DFT results

strontium cerium plutonium oxide (Sr$_2$CePuO$_6$) (space group P2$_1$/c, #14) by r2SCAN+U → magnetization 0.29 T
NiCu3Au2 (space group Cmmm) by r2SCAN meta-GGA → unscreened Drude ħω_p 6.00 eV, lowest unscreened intraband plasma energy over electric-field directions 5.61 eV, −ε′/ε″ (633 nm) 0.79, solar absorptance of an opaque sample 30 %, luminous transmittance of a 10 nm thick film 29 %, bandwidth of hyperbolic dispersion 0.00 eV
Mg-Nb-Ir-Zn compound MgNbIrZn (space group F$\bar{4}$3m, #216) by HSE06 hybrid DFT → calculated lowest direct bandgap 1.64 eV, calculated band gap including spin-orbit coupling 1.24 eV, calculated direct gap E$_g$,dir with spin-orbit coupling included 1.54 eV
ThTcAl (space group Pnma) by r2SCAN meta-GGA → Fermi-level DOS including spin-orbit effects 0.44 per eV per atom
thallium cerium bromide (Tl$_3$CeBr$_7$) (space group Cm, #8) by r2SCAN+rVV10 → V$_{zz}$ at the Ce nucleus 3.17 ×10²¹ V/m², η$_Q$(Ce) 0.55
ordered V$_3$W$_{0.75}$Mo$_{0.25}$ (space group P4/mmm, #123) by r2SCAN meta-GGA → ⟨q$_{Bader}$⟩(V) 0.39 e, ⟨q$_{Bader}$⟩(W) -1.24 e, ⟨q$_{Bader}$⟩(Mo) -0.92 e
Tl2AgUS4 (space group P2/m) by r2SCAN+rVV10 → magnetic moment 0.1 Bohr magnetons per atom
sodium copper sulfide (NaCu$_4$S$_4$) (space group P$\bar{3}$m1, #164) by r2SCAN meta-GGA → C$_{abs}$/V of a small sphere in water (400–700 nm) 6.6 μm²/μm³, C$_{abs}$/V of a small sphere in water (700–1350 nm) 19 μm²/μm³